First-principles data

compound  case  theory  remark  result
CH2C(O)CHC(CH)O on O-precovered Ru(0001) (3.9 O/nm²)  A = 1.02 nm²  rev-vdW-DF2  -  Bader charge on the adsorbate (net) -1.12 e; work function change upon adsorption, ΔΦ -0.21 eV; wavenumber of the stiffest harmonic adsorbate mode 3106 cm⁻¹
IrF2 on N-precovered Ir(211) (3.7 N/nm²)  A = 1.09 nm²  rev-vdW-DF2  an adsorbed state may be short-lived  Bader charge on the adsorbate (net) -0.49 e; work function change upon adsorption, ΔΦ 0.46 eV; wavenumber of the stiffest harmonic adsorbate mode 582 cm⁻¹
Ga(iPr)3 adsorbed on α-cristobalite SiO2(101) with 4.9 single silanols per nm²  coverage 0.61 per nm², intact  r²SCAN+rVV10  -  Bader charge on the adsorbate (net, positive for electron loss) -0.01 e; adsorption-induced change in vacuum level, ΔE_vac 0.14 eV
CH3CH2CH2CH adsorbed on W(110)  -  rev-vdW-DF2  -  Bader charge on the adsorbate (net) -0.82 e; ΔWF on adsorption, 1.14 nm² per adsorbate -0.68 eV; wavenumber of the stiffest harmonic adsorbate mode 3016 cm⁻¹
C2H2 adsorbate on a clean TiO2(101) substrate (anatase phase)  associative (non-dissociative) adsorption at 0.86 nm⁻²  r²SCAN+rVV10  some Bader basins are ill defined  Bader charge on the adsorbate (net, positive for electron loss) 0.05 e
Rh(111) with adsorbed CCN  -  rev-vdW-DF2  -  Bader charge on the adsorbate (net) -0.45 e; ΔWF on adsorption, 1.01 nm² per adsorbate 0.83 eV; wavenumber of the stiffest harmonic adsorbate mode 2143 cm⁻¹
CH adsorbed on (112)-oriented, Si-terminated tetragonal MoSi2 after predeposition of 16.9 Si atoms per nm²  A = 1.24 nm²  rev-vdW-DF2  the surface itself rearranges; the layer rearranges into a lower form than its reference; the layer has a lower arrangement that the search missed  Bader charge on the adsorbate (net) -1.89 e; work function change upon adsorption, ΔΦ -0.04 eV; wavenumber of the stiffest harmonic adsorbate mode 2980 cm⁻¹
SiH2SiH2 adsorbed on Si-terminated CoSi2(111)  -  rev-vdW-DF2  a bond is so stretched that an adsorbate may be little more than its pieces; some starts fell apart, so it may be short-lived  Bader charge on the adsorbate (net) 0.26 e; ΔWF on adsorption, 1.12 nm² per adsorbate -0.30 eV; wavenumber of the stiffest harmonic adsorbate mode 2129 cm⁻¹
SiMe2(NMe2)2 adsorbed on bare Si0.5Ge0.5(100), with buckled dimers (p(2×2))  associative (non-dissociative) adsorption at 0.82 nm⁻²  r²SCAN+rVV10  one random arrangement of the alloy; at best metastable, as a reacted form is lower in r2SCAN+rVV10  Bader charge on the adsorbate (net, positive for electron loss) -0.06 e; adsorption-induced change in vacuum level, ΔE_vac -1.47 eV
Br atom adsorbed on an otherwise clean α-Al2O3(0001) slab  surface concentration 0.73E14 cm-2  r²SCAN+rVV10  -  Bader charge on the adsorbate (net, positive for electron loss) -0.64 e; adsorption-induced change in vacuum level, ΔE_vac 0.40 eV; adsorbate magnetic moment, Hirshfeld spin analysis, magnitude 0.23 μB
freestanding MoS2 monolayer with adsorbed F2  associative (non-dissociative) adsorption at 0.72 nm⁻²  r²SCAN+rVV10  at best metastable, as a reacted form is lower in r2SCAN+rVV10  Bader charge on the adsorbate (net, positive for electron loss) -0.02 e; adsorption-induced change in vacuum level, ΔE_vac 0.00 eV
NH2 adsorbed on bare Pd(111)  coverage 0.95 per nm², intact  r²SCAN+rVV10  -  Bader charge on the adsorbate (net, positive for electron loss) -0.21 e; adsorption-induced work function change -0.47 eV; adsorbate magnetic moment, Hirshfeld spin analysis, magnitude 0.00 μB
Al(CH3)3Br/γ-TiAl(110) (Al-terminated)  -  rev-vdW-DF2  -  Bader charge on the adsorbate (net) -0.87 e; ΔWF on adsorption, 1.37 nm² per adsorbate 0.46 eV; wavenumber of the stiffest harmonic adsorbate mode 3077 cm⁻¹
ZnEt2 adsorbed on fluorinated monoclinic HfO2(-111), with 18.3 F per nm²  associative (non-dissociative) adsorption at 0.76 nm⁻²  r²SCAN+rVV10  the surface is metastable, as it has a lower form; a bond of the surface opens  Bader charge on the adsorbate (net, positive for electron loss) 0.13 e; adsorption-induced change in vacuum level, ΔE_vac -0.30 eV
CHCHCHCC* on Si-terminated NbSi2(10-12)  -  rev-vdW-DF2  -  Bader charge on the adsorbate (net) -3.39 e; ΔWF on adsorption, 1.53 nm² per adsorbate -0.27 eV; wavenumber of the stiffest harmonic adsorbate mode 2990 cm⁻¹
Mo/N-terminated β-Mo2N(001) with adsorbed MoO  -  rev-vdW-DF2  -  Bader charge on the adsorbate (net) -0.42 e; ΔWF on adsorption, 1.08 nm² per adsorbate 0.08 eV; wavenumber of the stiffest harmonic adsorbate mode 683 cm⁻¹
Cp adsorbed on Si-terminated C54-TiSi2(111)  -  rev-vdW-DF2  the surface itself rearranges  Bader charge on the adsorbate (net) -0.40 e; ΔWF on adsorption, 1.36 nm² per adsorbate -0.41 eV; wavenumber of the stiffest harmonic adsorbate mode 3148 cm⁻¹
RuF4 adsorbed on Al-terminated RuAl(100) precovered with 4.7 I per nm²  A = 1.07 nm²  rev-vdW-DF2  -  Bader charge on the adsorbate (net) -2.74 e; work function change upon adsorption, ΔΦ 0.37 eV; wavenumber of the stiffest harmonic adsorbate mode 467 cm⁻¹
SiI2N(C(CH3)(NCH3))(CH3) adsorbed on the nickel-terminated (100) surface of δ-phase Ni2Si (indexed with b < a < c)  -  rev-vdW-DF2  some starts fell apart, so it may be short-lived  Bader charge on the adsorbate (net) -0.12 e; ΔWF on adsorption, 1.05 nm² per adsorbate -1.03 eV; wavenumber of the stiffest harmonic adsorbate mode 3075 cm⁻¹
NH3 on the bare molybdenum (110) surface  associative (non-dissociative) adsorption at 0.89 nm⁻²  r²SCAN+rVV10  -  Bader charge on the adsorbate (net, positive for electron loss) 0.06 e; adsorption-induced work function change -0.73 eV
Ti(CH3NCH2)* on Si-terminated TiSi(210) (cell axes b < c < a)  -  rev-vdW-DF2  -  Bader charge on the adsorbate (net) 0.28 e; ΔWF on adsorption, 0.97 nm² per adsorbate -0.86 eV; wavenumber of the stiffest harmonic adsorbate mode 3036 cm⁻¹
ZnEt2 adsorbed on 4H-SiC(0001), with one OH on each top Si atom  associative (non-dissociative) adsorption at 0.56 nm⁻²  r²SCAN+rVV10  an idealized termination  Bader charge on the adsorbate (net, positive for electron loss) 0.02 e; adsorption-induced change in vacuum level, ΔE_vac 0.02 eV
SiMe3Cl adsorbed on bare monoclinic WO3(001)  associative (non-dissociative) adsorption at 0.92 nm⁻²  r²SCAN+rVV10  -  Bader charge on the adsorbate (net, positive for electron loss) 0.09 e; adsorption-induced change in vacuum level, ΔE_vac -0.92 eV
AlEt3 adsorbed on hydroxylated monoclinic ZrO2(-111), with 4.5 bridging OH per nm²  coverage 0.75 per nm², intact  r²SCAN+rVV10  a bond of the surface opens  Bader charge on the adsorbate (net, positive for electron loss) 0.06 e; adsorption-induced change in vacuum level, ΔE_vac 0.48 eV